Calculated properties

hybrid DFT (HSE06) gives the Zr$_{Hf}$–Y$_{Hf}$ center in monoclinic HfO$_2$ in #14 (charge 0, spin 1/2, about C1 symmetry, nucleus: O with 1 Zr at 1.99 Å, 1 Hf at 2.10 Å and 1 Y at 2.16 Å, 2.9 Å from the atom with the most spin) a ¹⁷O Fermi contact term of -4.74 MHz, an axial component of the ¹⁷O hyperfine tensor, (A∥ − A$_{iso}$)/2 of -4.22 MHz, a ¹⁷O quadrupole coupling constant of -0.91 MHz, a η$_{EFG}$ of 0.40, a net spin within the atom's Voronoi cell of 0.023 electrons and a s-orbital spin population in the atom's PAW sphere of 0.001 electrons.
hybrid DFT (HSE06) gives the Hf$_{Al}$–F$_{O}$ center in θ-Al$_2$O$_3$ (charge -1, spin 1/2, on the O site with 3 Al at a mean 1.83 Å and the Al site with 6 O at a mean 1.93 Å, about C1 symmetry, nucleus: O with 3 Al at 1.74 to 1.87 Å, 3.46 Å from the atom with the most spin) a ¹⁷O Fermi contact term of -23.7 MHz, an axial component of the ¹⁷O hyperfine tensor, (A∥ − A$_{iso}$)/2 of -2.36 MHz, a ¹⁷O quadrupole coupling constant of 4.07 MHz, a η$_{EFG}$ of 0.32, a net spin within the atom's Voronoi cell of 0.019 electrons and a s-orbital spin population in the atom's PAW sphere of 0.003 electrons.